Simulation summary

C54 TiSi2 (space group Fddd), germanium–vacancy pair moving on the titanium sublattice, path: the lowest for long-range travel along one line by RPBE (remark: not checked against measurements) => activation barrier for hopping 3.06 eV
Al adatom on Al-terminated Cmmm Al2Ti(110), ideal cut from the bulk, energetically most favorable termination, b longer than a by DFT (PBEsol) (remark: the same calculation in r2SCAN missed its lab check on pure metals' adatoms; this ideal face wouldn't be stable in equilibrium) => barrier height for migration along the [001] direction 0.77 eV, barrier height for migration crosswise to [001] 1.02 eV
NiAl (space group Pm-3m), Ti migration by the vacancy mechanism, on Ni's site, paired with a vacancy of Ni by r2SCAN meta-GGA (remark: not checked against measurements; an upper bound; activation energies built on it missed their lab check) => barrier to long-range 3D migration 2.89 eV, E_saddle,max (solute hops) − E_min (solute–vacancy pair) 1.52 eV
aluminum vacancy diffusion along the Σ3(112)[1-10] STGB in CsCl-structured RuAl by RPBE (remark: not checked against measurements; not relaxed in its magnetic state) => migration activation energy Ea,m parallel to [11-1] 3.10 eV, minimum migration barrier over directions, relative to the bulk value 0.32 eV, migration barrier in the easiest direction minus the bulk's, plus the segregation energy -0.79 eV
fcc Cu, gallium–vacancy pair moving on the copper sublattice, path: the lowest for long-range travel by RPBE => activation barrier for hopping 0.71 eV
alpha-quartz SiO2 (space group P3221), P_i diffusion, path: the lowest for long-range travel along one line, charge -1 by HSE06 hybrid DFT (remark: not checked against measurements) => activation barrier for hopping 1.49 eV
hexagonal Ti (space group P63/mmc), titanium vacancy diffusion, host-atom diffusion by optB86b-vdW on r²SCAN geometries (remark: not checked against measurements) => barrier to long-range 3D migration 0.55 eV
orthorhombic NiSi (space group Pnma), complex of one Ni atom on an Si site and one Si vacancy by DFT (PBEsol) (remark: the same calculation in r2SCAN missed its lab check on diffusion in compounds; its lowest form is Ni vacancy plus 2 × Ni on Si's site; a lower path may exist) => energy barrier for migration in the a direction, Em 1.75 eV, diffusion activation energy Q along the a axis, defect formation plus migration, stoichiometric composition at 300 °C 5.05 eV, migration energy along a, referenced to the lowest-energy metastable state on the migration path 1.50 eV, Esp − E_unrec (∥ a), saddle point minus unreconstructed defect 1.61 eV, activation energy for migration along [001] 1.78 eV, c-axis diffusion activation energy Q, E_f + Em, stoichiometric composition at 300 °C 5.08 eV